DFT results

Formula; System; Method; Remark; Thermodynamic threshold energy at 0 K [eV]
gas-phase dissociative ionization e⁻ + MoCl5(NHMe) → MoCl5 + NHMe⁺ (rearranged) + 2 e⁻; -; PBE0-D3(BJ)//ωB97X-D3(BJ); not checked against measurements; 7.50
gas-phase dissociative ionization e⁻ + Hf(NMe2)(OH) → Hf(NMe2)⁺ + OH + 2 e⁻; -; CCSD(T)//ωB97X-D3(BJ); "not checked against measurements; spin-contaminated"; 11.63
gas-phase dissociative electron attachment e⁻ + InMe2(NH3) → InMe(NH3)⁻ (as loosely held pieces) + CH3; -; ωB97M-V//ωB97X-D3(BJ); not checked against measurements; 1.38
dissociative ionization of gaseous Ir(CO)(PH₃) by electron impact to give Ir(PH₃) + CO⁺ + 2 e⁻; -; r2SCAN-D4//ωB97X-D3(BJ); not checked against measurements; 16.53
electron-induced dipolar dissociation of gaseous SOCl into Cl⁻ and SO⁺; -; ωB97M-V//ωB97X-D3(BJ); not checked against measurements; 9.08
gas-phase ion-pair formation e⁻ + Ni(CO)3(CNMe) → Ni(CO)3⁺ + CNMe⁻ (as loosely held pieces) + e⁻; CNMe: methyl isocyanide; ωB97M-V//ωB97X-D3(BJ); "not checked against measurements; far from the other functionals; the double hybrid and the other functionals disagree"; 8.90
the gas-phase ion-pair formation e⁻ + SiHFBr2 → SiFBr2⁺ + H⁻ + e⁻; -; ωB97M-V//ωB97X-D3(BJ); not checked against measurements; 10.98
the gas-phase dissociative electron attachment e⁻ + c-C4F6 → C4F5⁻ (SMILES F[C]1C(F)=C(F)C1(F)F) + F; parent molecule: hexafluorocyclobutene; CCSD(T)//ωB97X-D3(BJ); not checked against measurements; 2.76
the gas-phase dissociative ionization e⁻ + FeBr2(CO) → FeBr2 + CO⁺ + 2 e⁻; -; r2SCAN-D4//ωB97X-D3(BJ); not checked against measurements; 14.64
the gas-phase dissociative ionization e⁻ + AlCl3(PMe3) → AlCl2(PMe3) + Cl⁺ + 2 e⁻; -; r2SCAN-D4//ωB97X-D3(BJ); not checked against measurements; 18.22
Br atom elimination from MoClBr₃ upon gas-phase electron capture to leave the MoClBr₂⁻ anion; -; ωB97M-V//ωB97X-D3(BJ); not checked against measurements; -0.06
electron-attachment-induced cleavage of vapor-phase FeCl(CO) into neutral Fe(CO) and the atomic chlorine anion; -; ωB97M-V//ωB97X-D3(BJ); "not checked against measurements; a ground state's spin is unsure"; 1.40
CF₂I⁺ + CF₂I + 2e⁻ channel in electron ionization of gaseous CF₂ICF₂I; parent molecule: tetrafluoro-1,2-diiodoethane; B2GP-PLYP-D3(BJ)//ωB97X-D3(BJ); this method's mean absolute error is over its lab check's limit; 11.64
the gas-phase ion-pair formation e⁻ + V(O)H3 → V(O)H2⁺ (rearranged) + H⁻ + e⁻; -; PBE0-D3(BJ)//ωB97X-D3(BJ); not checked against measurements; 8.70
the gas-phase ion-pair formation e⁻ + Co(EtCp)2 → Co(EtCp)⁺ + EtCp⁻ + e⁻; -; r2SCAN-D4//ωB97X-D3(BJ); not checked against measurements; 8.92
the gas-phase dissociative ionization e⁻ + AlCl(PH3) → AlCl + PH3⁺ + 2 e⁻; -; PBE0-D3(BJ)//ωB97X-D3(BJ); not checked against measurements; 9.89
gas-phase dissociative ionization e⁻ + GaMe3(C2H4) → GaMe2(C2H4) + CH3⁺ + 2 e⁻; -; PBE0-D3(BJ)//ωB97X-D3(BJ); not checked against measurements; 12.51
the gas-phase ion-pair formation e⁻ + RuF(CO)4 → RuF(CO)3⁻ + CO⁺ + e⁻; -; ωB97M-V//ωB97X-D3(BJ); not checked against measurements; 12.64
gas-phase dissociative electron attachment e⁻ + GeMe3(OCH2CF3) → GeMe3⁻ + OCH2CF3; -; ωB97M-V//ωB97X-D3(BJ); not checked against measurements; 2.95
the gas-phase dissociative electron attachment e⁻ + Si(SH)3 → Si(SH)2⁻ + SH; -; r2SCAN-D4//ωB97X-D3(BJ); not checked against measurements; 1.28
the gas-phase dissociative electron attachment e⁻ + Au(N2) → Au⁻ + N2; -; ωB97M-V//ωB97X-D3(BJ); "not checked against measurements; unsure, as CCSD(T) disagrees"; -1.85
gas-phase dipolar dissociation e⁻ + Y(OH) → Y⁺ + OH⁻ + e⁻; -; B2GP-PLYP-D3(BJ)//ωB97X-D3(BJ); "not checked against measurements; a ground state's spin is unsure"; 10.06
gas-phase dipolar dissociation e⁻ + Bi(SH) → Bi⁺ + SH⁻ + e⁻; -; B2GP-PLYP-D3(BJ)//ωB97X-D3(BJ); "not checked against measurements; an atom's spin-orbit lowering may be too small"; 7.32
gas-phase dissociative ionization e⁻ + GeMe2Cl2 → GeMe2Cl + Cl⁺ + 2 e⁻; -; CCSD(T)//ωB97X-D3(BJ); not checked against measurements; 17.20